DFT results

Within DFT-PBEsol, CaYPd4Si2P2 in P4mm (+3% uniaxial strain along [110]) (remark: doubtful) is found to have an extinction coefficient at 589 nm of 2.636.
Within DFT-PBEsol, InGa3N3Sb in Cm (-1.2% biaxial strain in the (001) plane) (remark: doubtful) is found to have an energy relative to the unstrained cell of 1.539 meV/atom.
AgInSe2 in P4/mmm was studied in DFT-r2SCAN, where its calculated band gap equals 0.00 eV. In experiments on AgInSe2 (chalcopyrite, I-42d), the band gap is 1.2 eV (298 K).
Within DFT (LDA), Mn₆BGe₂ in P6̄2m is found to have a net magnetic moment of 1.61 μB per atom.
Mg₃GaSn₄ in Pmmm (+0.5% biaxial strain in the (001) plane) was studied in DFT-r2SCAN, where its lattice constant a equals 4.332 Å, its lattice constant b equals 4.525 Å, its lattice constant c equals 9.522 Å, its density equals 5.493 g/cm³, its mean distance to the nearest neighbour equals 3.133 Å and its shortest distance from Ga to its first shell of neighbours equals 3.132 Å.
Mg₂InSbN₄ in Pmn2₁ was studied in DFT-r2SCAN, where its hole mass (harmonic mean over directions) equals 0.520 m_e.
L10 FeNi was studied in PBEsol+DMFT, where its largest lasting moment of a d shell in the paramagnet equals 2.058 μB and its largest instantaneous moment of a d shell equals 2.490 μB.
Within DFT-PBEsol, Ag₂InAsS₄ in I4̄ (remark: doubtful) is found to have a hole mass (harmonic mean over directions) of 3.819 m_e.
Sr₂CoGe in R3m (+2% uniaxial strain along [0001]) was studied in DFT-PBEsol (remark: doubtful), where its mean Fermi velocity equals 2.635 10⁵ m/s.
K₂CdGeTe₄ in I4̄2m was studied in GW (G0W0 from PBEsol), where its calculated smallest direct gap equals 1.671 eV.
Within DFT-r2SCAN, MgVO₃ in R3̄ (no spin) is found to have a lattice constant a of 4.946 Å, a lattice constant c of 13.90 Å, a density of 4.170 g/cm³ and a mean distance to the nearest neighbour of 1.876 Å.
Within DFT-r2SCAN, CaMgCu₂P₂ in P3̄m1 is found to have a density of states within about 0.2 eV of the Fermi level of 0.054 states/eV per atom.
Within vdW-DF-C09, K₂HfTaO₆ in P4/mmm is found to have a formation energy of -2.93 eV per atom.
Hf₄BC₃ in Pm3̄m was studied in MS2, where its calculated band gap equals 0.00 eV.
Ag3Pd3InSb in Imm2 (+2.4% biaxial strain in the (010) plane, other dimensions held) was studied in DFT-PBEsol, where its density of states within about 0.2 eV of the Fermi level equals 0.392 states/eV per atom, its energy relative to the unstrained cell equals 16.12 meV/atom and its mean in-plane stress, positive in tension equals 5.855 GPa.
Within DFT-PBEsol, Au₆In₂Sb in C2/m is found to have a lowest optical phonon at the zone centre (negative if imaginary) of 13.17 cm⁻¹.